Computed values

Within LAK on r²SCAN geometries, an In atom (with a share of the trapped electrons; neighbours O at 2.10, 2.10 and 2.20 Å; nearest metal Ga at 2.60 Å; 2.92 Å from the defect) at interstitial H (charge -1; as a hydroxyl; nearest metals Ga at 2.5 Å, In at 2.6 Å, In at 2.8 Å, In at 2.9 Å and In at 3.0 Å) in amorphous In-Ga oxide (In:Ga = 1:1) (remark: such values missed their lab check, which had only other elements; a learned potential made the glass; metals trap two of the electrons, and in HSE06 such forms are almost never as stable as charge +1; includes a lasting rearrangement of the glass) is found to have a nuclear quadrupole interaction constant C_Q(¹¹⁵In) of 318 MHz and an asymmetry parameter η of the electric field gradient tensor of 0.66.
An O atom (bonded to C, and to Ir of the surface) of intact adsorbed acetone on bare Ir(111) (coverage 0.98 per nm²) was studied in r²SCAN ΔSCF on r²SCAN+rVV10 geometries, where its oxygen 1s electron binding energy below the Fermi level after calibration against a single experimental peak equals 531.94 eV.
Within transition-state theory on r²SCAN+rVV10 (no better than guessing on published processes), the initial uptake of HfI4 after the inhibitor trimethoxy(propyl)silane (100 Pa; a full layer wherever it stays) on bare Ru(0001) versus amorphous HfO2 with 6.7 OH per nm² (precursor at 10 Pa) (remark: this method missed its lab check on sticking probabilities; first steps on ideal surfaces, not a film's selectivity; one patch of a glass that a learned potential made; this approach missed its lab check on selectivity; uptake on Ru(0001) is rough) is found to have a log10 uptake rate on Ru(0001) minus log10 uptake rate on HfO2 at 150 °C of 7.7.
near-surface outward diffusion of atomic C in the Si-terminated PtSi(011) slab (axes b < a < c, 1.3 C atoms/nm², from its most stable site up to 2.37 Å deep to that on the surface) was studied in BEEF-vdW on rescaled rev-vdW-DF2 geometries (remark: not checked against measurements; a host atom moved far off its site; the saddle leads to a state with a displaced host atom), where its effective barrier for the overall process, ZPE not included equals 0.57 eV.
Within TASK on r²SCAN+rVV10 geometries, 2H-MoTe2 (P63/mmc) substitutionally doped with tantalum to 4.1×10²⁰ cm⁻³ (3.12% of the molybdenum sites) (bulk layered crystal, periodic array of neutral dopants, at the undoped r2SCAN+rVV10 lattice, no spin-orbit coupling) (remark: the same calculation in HSE06 missed its lab check; the sampled k-points may miss some valleys) is found to have a blue shift of the absorption edge of 0.025 eV.
Ni/Si-terminated NiSi(111) with one Si atom 2.5 Å below the surface replaced by Mg (axes b < a < c) was studied in r²SCAN+rVV10 on rescaled rev-vdW-DF2 geometries (remark: the same calculation in rev-vdW-DF2 missed its lab check on pure metals), where its reaction energy ΔE for host + Mg(s) → Mg-substituted host + Si(s) equals 0.74 eV and its segregation energy E_seg with respect to the same type of site at a depth of 4.9 Å (negative if this site is favoured) equals 0.04 eV.
Within rev-vdW-DF2//r²SCAN+rVV10, the removal of one surface atom as AlF3(g) on aluminum (100) surface, bare before adsorption, with 18.9 × 10¹⁴ F atoms/cm² adsorbed (1.27 nm² cell) (remark: not checked against measurements; a rebuilt layer, which a real surface needn't reach; an upper bound) is found to have a lowest removal energy found among the sites, with any ligands supplied by the surface of 2.14 eV.
CHF3(ads) on bare monoclinic-phase HfO2(-111) (coverage 0.76 per nm², intact) was studied in r²SCAN+rVV10, where its q_ads (Bader, net) equals -0.03 e and its ΔE_vac on adsorption equals -0.10 eV.
splitting of chemisorbed CH2 into adsorbed CH and a hydrogen adatom on Al-terminated θ-CuAl2(001) was studied in optB88-vdW//rev-vdW-DF2 (remark: the same calculation in rev-vdW-DF2 missed its lab check; the surface itself rearranges), where its activation energy from the adsorbed reactant equals 1.38 eV.
the gas-phase dissociative ionization e⁻ + SiCl(OEt) → Si(OEt) + Cl⁺ + 2 e⁻ was studied in CCSD(T)//ωB97X-D3(BJ) (remark: not checked against measurements), where its thermochemical reaction threshold ΔE(0 K) equals 17.52 eV.
A S atom occupying an O lattice site in wurtzite ZnO (neutral, 1e20 defects/cm³, 300 K, relaxation-time approximation) was studied in PBEsol (partly with r²SCAN force constants) + T-matrix and Boltzmann transport (remark: the same calculation in r2SCAN missed its lab check), where its 50% accumulation frequency of the lattice thermal conductivity equals 1.9 THz and its phonon mean free path at 50% cumulative thermal conductivity equals 130 nm.
A Hf atom (bonded to 5 O at 2.02 to 2.44 Å and 1 Hf at 3.73 Å; 2.1 Å from the defect's centre; 1.5 Å into the monoclinic HfO2 from the interface) at an O vacancy (charge -2; 1.8 Å into the monoclinic HfO2 from the interface) in a stack of m-HfO2(001)/a-SiO2 heterostructure was studied in PBEsol ΔSCF on HSE06 geometries (remark: atoms' shifts narrowly missed their lab check; one small model of the interface; a final state kept from drawing electrons into an empty level; the frozen core made Hf's shifts 21% too large in test molecules), where its Hf 4f XPS peak shift on the binding-energy scale, measured from the mean position inside the defect-free monoclinic-phase HfO2 equals -1.36 eV, its Hf 4f initial-state BE shift relative to the average for atoms inside pristine monoclinic HfO2 equals -0.61 eV and its final-state relaxation contribution to the Hf 4f BE shift relative to the average for atoms inside pristine monoclinic HfO2 equals -0.75 eV.